transition-state theory on optB88-vdW//r²SCAN+rVV10 predicts that the reaction HfCl4 → HfCl3* + Cl* at a full inhibitor layer of 1,2-ethanedithiol (bound by ethanedithiol → C2H4* + 2 S* + H2; 2.0 per nm²) on bare W(110) (1.48 nm² cell, gas at 10 Pa) (remark: not checked against measurements; an unconfirmed saddle; the inhibitors move aside, over an unknown barrier; with estimated vibrations) has a log10 of the rate constant from the adsorbed state in s⁻¹ at 250 °C of 10.6.
r2SCAN meta-GGA predicts that RuTa [P4/mmm] (at the r2SCAN equilibrium geometry) (remark: the lattice has imaginary phonons at 295 K in one or more functionals) has a (ρ₀λ)_a, constant mean free path of 6.88 ×10⁻¹⁶ Ω m², a c-axis ρ₀λ figure of merit in the constant-mean-free-path approximation of 4.88 ×10⁻¹⁶ Ω m² and a resistivity scaling figure of merit ρλ (constant-λ approximation, from orientation-averaged σ) of 6.05 ×10⁻¹⁶ Ω m².
r²SCAN with HSE06 band edges predicts that Si-site Mn (Mn_Si) in beta-Si₃N₄ (remark: less sure for a partly filled d or f shell; the host's gap may be too narrow; this method missed its lab check) has a transition level ε(+/0) measured from the VBM of 1.16 eV, a transition level ε(+/0) measured down from the CBM of 4.61 eV, a transition level ε(0/-) measured from the VBM of 2.05 eV, a transition level ε(0/-) measured down from the CBM of 3.72 eV, a transition level ε(-/2-) measured from the VBM of 3.29 eV and a transition level ε(-/2-) measured down from the CBM of 2.48 eV.
DD-PBE0 on HSE06 geometries predicts that a C-on-Si antisite complexed with interstitial H (C_Si–Hᵢ) in 4H-SiC (4H polytype, charge 0, spin 1/2, on the hexagonal site of Si, about Cs symmetry, nucleus: Si with 4 C at 1.88 to 1.90 Å, 2.62 Å from the atom with the most spin, mean of 2 alike) (remark: the isotropic part lacks core polarization) has a ²⁹Si isotropic hf coupling (Axx + Ayy + Azz)/3 of -60.8 MHz and an axial component b of the ²⁹Si hyperfine tensor (A∥ = a + 2b) of -3.41 MHz.
RPBE//rev-vdW-DF2 gives the reaction CH2CO* + O* → CHCO* + OH* on Ru(10-11) (remark: not checked against measurements) a reaction energy at infinite separation of the adsorbed species of 0.47 eV.
ωB97M-V/SMD//B3LYP-D4 predicts that the aqueous cleavage of the Si-N bond of Si(NH2)3-NHSiH3 (a cluster model of silicon nitride) by H2O2 (keeping its O-O bond) (3 further explicit waters, etchant at 1 mol/L, associative path) (remark: this method missed its lab check) has a complexation free energy at 25 °C (reactant complex minus separated reactants) of 17.6 kJ/mol, a Gibbs free energy of the first transition state (Si-O bond formation) relative to the separated reactants at 25 °C of 54.5 kJ/mol, a relative free energy ΔG of the adduct IM1 at 25 °C (separated reactants taken as zero) of -4.6 kJ/mol, a G(TS2) − G(separated reactants) for H transfer at 25 °C of 44.1 kJ/mol, a Gibbs free energy change from the separated reactants to the second intermediate, an adduct, at 25 °C of 31.9 kJ/mol and a Gibbs free energy of TS3 (Si-N bond cleavage) relative to the separated reactants at 25 °C of 40.0 kJ/mol.
r²SCAN-D4//ωB97X-D3(BJ) predicts that the gas-phase dissociation AsOI → AsO + I (remark: not checked against measurements) has a bond dissociation energy at 0 K of 2.34 eV.
ωB97M-V/SMD//B3LYP-D4 with no outer waters and a literature proton hydration energy gives the acid dissociation [Pt(OH)₂(H₂O)₂] ⇌ [Pt(OH)₃(H₂O)]⁻ + H⁺ in water (remark: this method missed its lab check; the method's mean absolute error on like measurements is 4.1 log units) a pK_a at 25 °C of 7.7 and a standard Gibbs energy of reaction (ΔrG°) at 25 °C of 43.9 kJ/mol.
r²SCAN+rVV10 predicts that one HCl molecule in organosilicate glass (SiCOH) with two methyl groups to three Si (modelled as Si27C18O45H54) (at one cell's lowest site, centred 2.93 Å from the nearest atom of the undisturbed glass, closest contact H to O 1.85 Å) (remark: not checked against measurements; the glass is a bond-switching model) has an incorporation energy E_inc (free-gas reference, negative means bound) of -0.44 eV and a ΔZPE of dissolution of 0.05 eV.
PW6B95-D3(BJ)//ωB97X-D3(BJ) gives the gas-phase reaction Si(CH3)2(N(CH3)2)2 + B(OH)(OSiH3)2 → Si(CH3)2(N(CH3)2)(OB(OSiH3)2) + HN(CH3)2 (second reactant: a molecular model of boron's hydroxyl; surface modeled: silica) (remark: not checked against measurements) a ΔH_rxn at 298 K of -60.7 kJ/mol.
RPBE//r²SCAN+rVV10 gives a neutral Si atom on Ga's site in H-covered GaN(0001̄) surface (75% H coverage of the top-layer atoms, lateral cell area 1.05 nm²) (remark: r2SCAN+rVV10 missed its lab check; the polar slab has an unscreened field) an E(layer 4) − E(layer 6) of -0.02 eV.
HSE06 hybrid DFT predicts that Al-site Fe (Fe_Al) in zinc-blende AlP (remark: this method missed its lab check on levels) has a ZPL energy for hole capture by the -1 charge state of 1.18 eV, a lattice reorganization energy λ (h⁺ capture, initial q = -1) of 0.16 eV, an average vibrational quantum for hole capture by a center of charge -1 of 50 meV, a lower-bound Huang-Rhys factor for capture of a hole by the defect with charge -1 of 3.1, a ΔEb (classical, nonradiative hole capture, q = -1) of 1.66 eV and a peak emission energy Eem for hole capture at charge -1 (if radiative) of 1.02 eV.
LDA on r²SCAN+rVV10 geometries predicts that a free-standing (001) slab of polar orthorhombic (Pca21) HfO₂ with 12 cation layers (P ∥ c, OH⁻(ads) on the P+ face and H⁺(ads) on the P− face, 1 of each per 26 Å² cell) (remark: not checked against measurements; rough, as the bare film leaves this phase) has an E(products) − E(reactants) per pair of charges put on the faces when the bare slab takes up H₂O of -2.255 eV.
PBEsol ΔSCF on r²SCAN+rVV10 geometries predicts that an O atom (bonded to N, and to Si of the surface) of intact adsorbed Co(CO)3(NO) on bare Si(100), with buckled dimers (p(2×2)) (coverage 0.85 per nm²) (remark: its lab check passed, but had no case like this; less sure, as electrons probably drifted into a level that the hole pulls down) has an O 1s binding energy (referenced to the vacuum level of the adsorbate-free surface, calibrated to one measured line) of 536.44 eV.
harmonic transition-state theory on rev-vdW-DF2 gives CH₂CH* → C₂H₂* + H* on Rh(111) (remark: this method missed its lab check on barriers) a log10 of the forward rate constant in s⁻¹ at 200 °C of 11.4, a log10 of the forward rate constant in s⁻¹ at 300 °C of 11.7, a log10 of the forward rate constant in s⁻¹ at 400 °C of 11.9 and a 300 °C reverse rate constant per site at unit coverages, log10(k/s⁻¹) of 7.3.
HISS predicts that a V_O filled by two H in amorphous In-Ga-Zn-O, In:Ga:Zn = 2:1:1 (remark: a learned potential made the glass; not checked against measurements) has a std. dev. of the lowest single-hop energy barrier over sites, H migration among metal sites, charge state 0 of 0.29 eV and a between-site standard deviation of the minimum single-jump migration energy Em for going from two H on metal atoms to one on metal and one in an OH group at charge 0 of 0.52 eV.